Computed values

Crystal, Symmetry, System, Theory, Result
W2GeP, P4mm, -, PBEsol, density of states N(E) averaged over approximately EF ± 0.2 eV 0.320 states/eV per atom; mean magnitude of the group velocity on the Fermi surface 5.530 10⁵ m/s; Voigt–Reuss–Hill shear modulus 155.2 GPa; Young's modulus (Voigt–Reuss–Hill average) 381.0 GPa; elastic stiffness constant C11 397.2 GPa; elastic stiffness constant C12 178.8 GPa
RuSbAs, Pmn21, same cell size and shape as NiSbAs, PBEsol, density of states N(E) averaged over approximately EF ± 0.2 eV 0.691 states/eV per atom
Hf2ZrSe4Te2, P3m1, at 2 GPa, rVV10, density of states N(E) averaged over approximately EF ± 0.2 eV 0.238 states/eV per atom
Mo3AlNi2, P3m1, -, LDA, density of states N(E) averaged over approximately EF ± 0.2 eV 0.970 states/eV per atom
Mo4RhPt3, Amm2, -, r2SCAN+SOC, density of states N(E) averaged over approximately EF ± 0.2 eV 0.562 states/eV per atom
Sn5Ge2Pb3, Imm2, -, BEEF-vdW, density of states N(E) averaged over approximately EF ± 0.2 eV 0.238 states/eV per atom
PtPdNi4, F-43m, -, vdW-DF-cx, density of states N(E) averaged over approximately EF ± 0.2 eV 1.737 states/eV per atom; spin polarization P close to the Fermi level -70.83 %; largest single-site spin moment (m_max) 0.654 Bohr magnetons
AuSnSb2, Cmmm, -, HSE06, density of states N(E) averaged over approximately EF ± 0.2 eV 0.414 states/eV per atom; mean magnitude of the group velocity on the Fermi surface 9.872 10⁵ m/s